crystal  symmetry  case  functional  remark  result
tetragonal RhAuPb4  I422, No. 97  -1% biaxial strain in the (001) plane  DFT-PBE  -  near-Fermi-level density of states (DOS, window half-width ≈ 0.2 eV) 0.528 states/eV per atom; ΔE vs. the undeformed cell 1.831 meV per atom; average in-plane stress (σxx + σyy)/2 (tensile > 0) -1.065 GPa
tetragonal Ga2ScAlO6  P4/mmm, No. 123  -  DFT-PBE  -  near-Fermi-level density of states (DOS, window half-width ≈ 0.2 eV) 0.671 states/eV per atom
monoclinic Na4AgAlSn2  C2/m, No. 12  +2% uniaxial strain along [001]  DFT-PBEsol  doubtful  near-Fermi-level density of states (DOS, window half-width ≈ 0.2 eV) 0.157 states/eV per atom
trigonal VCrMo2N4  P-3m1, No. 164  -  DFT-PBE  doubtful  near-Fermi-level density of states (DOS, window half-width ≈ 0.2 eV) 0.600 states/eV per atom
tetragonal Cr2Tl  I4/mmm, No. 139  +0.5% uniaxial strain along [001]  DFT-PBEsol  -  near-Fermi-level density of states (DOS, window half-width ≈ 0.2 eV) 0.931 states/eV per atom; mean Fermi velocity ⟨vF⟩ 2.968 10⁵ m/s; ΔE vs. the undeformed cell 0.048 meV per atom; tension-positive uniaxial stress 0.325 GPa
Pb4CCl4  I4/mmm  -  DFT-PBEsol  doubtful  near-Fermi-level density of states (DOS, window half-width ≈ 0.2 eV) 0.276 states/eV per atom
PtAu  R-3m  +1.6% biaxial strain in the (0001) plane, other dimensions held  DFT-PBE  -  near-Fermi-level density of states (DOS, window half-width ≈ 0.2 eV) 0.624 states/eV per atom; mean Fermi velocity ⟨vF⟩ 6.001 10⁵ m/s
TiSSe  -  sheet, -1.5% uniaxial strain in its plane, at right angles to a shortest lattice vector  WC  -  near-Fermi-level density of states (DOS, window half-width ≈ 0.2 eV) 0.280 states/eV per atom
Li2FeTe2  P-4m2  -0.5% biaxial strain in the (001) plane  DFT (r2SCAN)  not the ground state  near-Fermi-level density of states (DOS, window half-width ≈ 0.2 eV) 0.189 states/eV per atom; spin polarization near the Fermi level -99.28 %; largest atomic spin magnetic moment 3.475 μB
hexagonal Pt6GeSi2  P-62m, No. 189  -1% uniaxial strain along [11-20]  BLYP  -  near-Fermi-level density of states (DOS, window half-width ≈ 0.2 eV) 0.212 states/eV per atom
hexagonal Nb2VN3  P-6m2, No. 187  -  DFT (LDA)  -  near-Fermi-level density of states (DOS, window half-width ≈ 0.2 eV) 0.150 states/eV per atom
orthorhombic ZrTi3Si4  Pmm2, No. 25  -  DFT-PBE  -  near-Fermi-level density of states (DOS, window half-width ≈ 0.2 eV) 0.490 states/eV per atom
tetragonal TiTaO4  P-4m2, No. 115  -  DFT-PBEsol  -  near-Fermi-level density of states (DOS, window half-width ≈ 0.2 eV) 0.736 states/eV per atom; spin polarization near the Fermi level 81.32 %; largest atomic spin magnetic moment 0.522 μB
trigonal In2NSb  P3m1, No. 156  -  PBE+D3  -  near-Fermi-level density of states (DOS, window half-width ≈ 0.2 eV) 0.358 states/eV per atom
WB4  Immm  -0.75% biaxial strain in the (001) plane  DFT-PBEsol  -  near-Fermi-level density of states (DOS, window half-width ≈ 0.2 eV) 0.084 states/eV per atom; ΔE vs. the undeformed cell 2.087 meV per atom; average in-plane stress (σxx + σyy)/2 (tensile > 0) -5.329 GPa
tetragonal Mn3Fe3GaGe  P4mm, No. 99  -  DFT-PBE  -  near-Fermi-level density of states (DOS, window half-width ≈ 0.2 eV) 0.702 states/eV per atom; spin polarization near the Fermi level 21.07 %; largest atomic spin magnetic moment 2.136 μB